Computed values

| Compound | Space group | System | Functional | Remark | Result |
|---|---|---|---|---|---|
| CaPdNi2 | R-3m | neutral Va(Pd) (6-fold site), 36-atom cell | r²SCAN | - | mean outward shift of the defect site's first shell of neighbours 0.021 Å; largest shift of a host atom 0.052 Å |
| ReWCr10 | P-1 | - | LAK | - | computed band gap 0.00 eV |
| SrScAs | P4/nmm | (100) surface plane, 10.6 Å film | PET-OMat-S (machine-learned potential) | - | surface energy 0.65 J/m2 |
| Sc2ZnGa | - | film with its surfaces parallel to the (110) planes, about 9 Å thick | r²SCAN | - | computed band gap 0.00 eV |
| K2Mg3SiP4 | C2 | Cu(Mg) (site 1 of 3), 1 in 9 | r²SCAN | - | substitution energy 1.85 eV |
| Na2LiAu3C6 | R32 | - | GGA-PBEsol | - | density 5.142 g/cm³; mean distance to the nearest neighbour 1.737 Å; lattice constant a 7.193 Å; mean distance from Li to its 6 nearest neighbours 2.282 Å; mean distance from Na to its 6 nearest neighbours 2.595 Å |
| Ga3AlN3As | Cm | Si(Ga) (next to 4 N), 5.56% Si | v2-sregTM | - | density of states within about 0.4 eV of the Fermi level 0.060 states/eV per atom |
| CaCuAl | P31m | Ga(Al), 1 in 9 | GGA-PBEsol | - | density of states within about 0.4 eV of the Fermi level 0.539 states/eV per atom |
| HfSc5Au8 | Cmmm | - | r2SCAN+SOC | doubtful: the average over energy may be far from the value at the Fermi level itself, and can even change the other way | density of states within about 0.4 eV of the Fermi level 0.669 states/eV per atom |
| K4InCl5 | I4/m | - | SCAN+rVV10 | doubtful: it includes the strain energy of another functional's geometry | formation energy -1.99 eV/atom |
| FeCo4Ga3 | P4/mmm | Cu substituting for Fe, 1 in 4 | GGA-PBEsol | doubtful | net spin moment of the cell 15.26 μB |
| TiNiCu2 | - | film with its surfaces parallel to the (010) planes, about 8 Å thick (on the ordered crystal's own axes), with Pt for the outermost Cu | HSE | doubtful: the cells may differ in a second way, such as a distortion that only some of them made, so their differences needn't come from the stated change | density of states within about 0.2 eV of the Fermi level 0.473 states/eV per atom |
| Si4C3Ge | Pmc2_1 | neutral Ge(Si) (next to 2 C), 32-atom cell, from the pure elements | HSE | doubtful: it includes the strain energy of another functional's geometry | formation energy 0.63 eV |
| TaIr4Al5 | P4/mmm | (110) surface plane, 8.3 Å film | GGA-PBEsol | - | surface energy 2.23 J/m2 |
| LaZr2Ir2 | I4/mmm | (100) surface plane, 9.0 Å film | r²SCAN | - | mean distance to the nearest neighbour 2.688 Å; distance between the film's outermost nuclei 6.894 Å; shortest distance between two atoms 2.497 Å |
| Y3Cu2Ga9 | C2/m | neutral Va(Ga) (6-fold site), 28-atom cell, from the pure elements | HSE | doubtful: it includes the strain energy of another functional's geometry | formation energy 0.94 eV |
| CaLa2RhS5O | P1 | - | SevenNet-0 (machine-learned potential) | - | formation energy -1.66 eV/atom |
| ScRu4Sn6 | I-42m | (001) surface plane, 9.8 Å film | LDA | - | work function 4.71 eV |
| Rb2AgNbSe4 | Fddd | (100) surface plane, 6.0 Å film | r²SCAN | - | electron affinity 3.48 eV |
| MgFe2 | Fd-3m | neutral Mg vacancy, 24-atom cell | PBEsol+DMFT | - | largest lasting moment of a d shell in the paramagnet 1.913 μB; largest instantaneous moment of a d shell 2.403 μB |
| Sr2InSn | Fm-3m | (110) surface plane, 11.3 Å film | mBEEF | - | work function 3.12 eV |
| MgLaSn | P4/nmm | neutral C(i), 24-atom cell, from the pure elements | GGA-PBEsol | - | formation energy 1.32 eV |
| Sr4Mg3Al | P4/mmm | - | BEEF-vdW | - | density of states within about 0.4 eV of the Fermi level 0.792 states/eV per atom |
| Mg2LaInSi | I4mm | (100) surface plane, 8.8 Å film | r²SCAN | - | density of states within about 0.2 eV of the Fermi level 0.689 states/eV per atom |